Computed values

At the r²SCAN+U+rVV10 level, CaMnSnBr6 (P-31c) shows a quadrupole coupling size (Mn) of 0.722 MHz, a highest NQR line (Mn) of 0.217 MHz, a field gradient Vzz (Sn) of 0.18 ×10²¹ V/m², a field gradient's asymmetry (Sn) of 0.00, a field gradient Vzz (Br) of 17.5 ×10²¹ V/m² and a field gradient's asymmetry (Br) of 0.87.

At the r2SCAN level, Mg2ZrTa3N6 (C2/m) shows a quadrupole coupling size (Zr) of 12.3 MHz and a highest NQR line (Zr) of 3.56 MHz.

At the r2SCAN level, Ba4CuGa4 (P42/nmc) shows a quadrupole coupling size (Cu) of 40.2 MHz, a highest NQR line (Cu) of 20.1 MHz, a field gradient Vzz (Ga) of -3.10 ×10²¹ V/m², a field gradient's asymmetry (Ga) of 0.22, a quadrupole coupling size (Ga) of 12.8 MHz and a highest NQR line (Ga) of 6.45 MHz.

At the r²SCAN+U level, LaMo(PO4)2 (P-3m1) shows a quadrupole coupling size (Mo) of 2.14 MHz, a highest NQR line (Mo) of 0.641 MHz, a field gradient Vzz (P) of -1.99 ×10²¹ V/m² and a field gradient's asymmetry (P) of 0.01.

At the r2SCAN level, HfZrTiNiPd3As4 (Pm) shows a quadrupole coupling size (Zr) of 19.9 MHz, a highest NQR line (Zr) of 5.27 MHz, a field gradient Vzz (Ti) of -1.25 ×10²¹ V/m², a field gradient's asymmetry (Ti) of 0.52, a quadrupole coupling size (Ti) of 7.45 MHz and a highest NQR line (Ti) of 1.55 MHz.

At the r2SCAN level, VCrNiIr (Pmmm) shows a quadrupole coupling size (Cr) of 4.77 MHz, a highest NQR line (Cr) of 2.55 MHz, a field gradient Vzz (Ni) of -0.73 ×10²¹ V/m², a field gradient's asymmetry (Ni) of 0.87, a quadrupole coupling size (Ni) of 2.87 MHz and a highest NQR line (Ni) of 1.61 MHz.

At the r²SCAN+rVV10 level, Cs2NaRuCl6 (P-3m1) shows a quadrupole coupling size (Na) of 1.16 MHz, a highest NQR line (Na) of 0.581 MHz, a field gradient Vzz (Ru) of 17.4 ×10²¹ V/m², a field gradient's asymmetry (Ru) of 0.69, a quadrupole coupling size (Ru) of 194 MHz and a highest NQR line (Ru) of 53.9 MHz.

According to r2SCAN, La2MnNi4Ge3 (P-4m2) has a quadrupole coupling size (Mn) of 32.7 MHz and a highest NQR line (Mn) of 9.81 MHz.

At the r2SCAN level, BaNiSe2 (P4/nmm) shows a quadrupole coupling size (Ni) of 11.2 MHz and a highest NQR line (Ni) of 5.59 MHz.

According to r2SCAN, Zn3(OH)2F4 (Pnnm) has a quadrupole coupling size (H) of 0.287 MHz, a highest NQR line (H) of 0.217 MHz, a field gradient Vzz (F) of -5.96 ×10²¹ V/m² and a field gradient's asymmetry (F) of 0.85.

According to r2SCAN, BaNiSn (Pnma) has a quadrupole coupling size (Ni) of 10.8 MHz, a highest NQR line (Ni) of 6.07 MHz, a field gradient Vzz (Sn) of -14.1 ×10²¹ V/m² and a field gradient's asymmetry (Sn) of 0.96.

According to r2SCAN, Ca2RhCuGa (Imm2) has a quadrupole coupling size (Ga) of 36.8 MHz and a highest NQR line (Ga) of 19.1 MHz.

At the r²SCAN+rVV10 level, LiPaZrSe4 (Imma) shows a quadrupole coupling size (Zr) of 13.1 MHz and a highest NQR line (Zr) of 3.93 MHz.

At the r2SCAN level, Ti2FeCoSb2 (P-4m2) shows a quadrupole coupling size (Sb) of 35.4 MHz and a highest NQR line (Sb) of 10.1 MHz.

According to r2SCAN, BaLa2YRu (P4/mmm) has a quadrupole coupling size (Ru) of 66.5 MHz and a highest NQR line (Ru) of 19.9 MHz.

At the r2SCAN level, LaMgRuIn3 (Pmma) shows a quadrupole coupling size (Mg) of 13.6 MHz, a highest NQR line (Mg) of 4.03 MHz, a field gradient Vzz (Ru) of 11.5 ×10²¹ V/m², a field gradient's asymmetry (Ru) of 0.12, a quadrupole coupling size (Ru) of 128 MHz and a highest NQR line (Ru) of 38.2 MHz.

According to r2SCAN, Mg4NiCu (P6222) has a quadrupole coupling size (Cu) of 29.6 MHz and a highest NQR line (Cu) of 14.9 MHz.

At the r2SCAN level, Ca4MgSn3 (I4/mcm) shows a quadrupole coupling size (Mg) of 1.31 MHz and a highest NQR line (Mg) of 0.392 MHz.

At the r2SCAN level, BaCuUS4 (P21/m) shows a quadrupole coupling size (Cu) of 24.9 MHz and a highest NQR line (Cu) of 13.9 MHz.

According to r2SCAN, LaTiRh (P4/nmm) has a quadrupole coupling size (Ti) of 20.2 MHz, a highest NQR line (Ti) of 4.33 MHz, a field gradient Vzz (Rh) of 3.68 ×10²¹ V/m² and a field gradient's asymmetry (Rh) of 0.00.

At the r2SCAN level, V6Cr2Al (C2/m) shows a quadrupole coupling size (Al) of 1.69 MHz and a highest NQR line (Al) of 0.505 MHz.

According to r2SCAN, RbTi2(PO4)3 (R-3c) has a quadrupole coupling size (Ti) of 4.65 MHz, a highest NQR line (Ti) of 0.995 MHz, a field gradient Vzz (P) of -0.76 ×10²¹ V/m² and a field gradient's asymmetry (P) of 0.62.

At the r²SCAN+rVV10 level, C22H28CuN2O10 (P-1) shows a quadrupole coupling size (Cu) of 72.1 MHz and a highest NQR line (Cu) of 37.0 MHz.

According to r²SCAN+U, MgCr2O2(PO4)2 (Fddd) has a quadrupole coupling size (Cr) of 39.8 MHz, a highest NQR line (Cr) of 20.2 MHz, a field gradient Vzz (P) of 0.78 ×10²¹ V/m² and a field gradient's asymmetry (P) of 0.69.

According to r²SCAN+rVV10, CsCuZrTeSe2 (Cmcm) has a quadrupole coupling size (Cu) of 3.43 MHz, a highest NQR line (Cu) of 1.71 MHz, a field gradient Vzz (Zr) of 3.08 ×10²¹ V/m², a field gradient's asymmetry (Zr) of 0.12, a quadrupole coupling size (Zr) of 13.1 MHz and a highest NQR line (Zr) of 3.92 MHz.

According to r2SCAN, RbNaTiF6 (P312) has a quadrupole coupling size (Na) of 1.74 MHz, a highest NQR line (Na) of 0.870 MHz, a field gradient Vzz (Ti) of 0.28 ×10²¹ V/m², a field gradient's asymmetry (Ti) of 0.00, a quadrupole coupling size (Ti) of 1.67 MHz and a highest NQR line (Ti) of 0.359 MHz.

At the r2SCAN level, Ca2ZnAl6 (C2/m) shows a quadrupole coupling size (Zn) of 1.28 MHz and a highest NQR line (Zn) of 0.367 MHz.

At the r2SCAN level, HfNbNi2Si4 (P4mm) shows a quadrupole coupling size (Nb) of 31.2 MHz, a highest NQR line (Nb) of 5.21 MHz, a field gradient Vzz (Ni) of -1.00 ×10²¹ V/m², a field gradient's asymmetry (Ni) of 0.26, a quadrupole coupling size (Ni) of 3.93 MHz and a highest NQR line (Ni) of 1.98 MHz.

At the r²SCAN+U level, YbMnO4 (I41/amd) shows a quadrupole coupling size (O) of 4.89 MHz and a highest NQR line (O) of 1.45 MHz.

At the r2SCAN level, Ca2LaIrO6 (P21/c) shows a quadrupole coupling size (La) of 79.9 MHz and a highest NQR line (La) of 16.6 MHz.

At the r2SCAN level, Zr3Cu3O (Fd-3m) shows a quadrupole coupling size (O) of 1.12 MHz and a highest NQR line (O) of 0.336 MHz.

According to r2SCAN, BaAuIn (P-62m) has a quadrupole coupling size (In) of 60.1 MHz and a highest NQR line (In) of 10.0 MHz.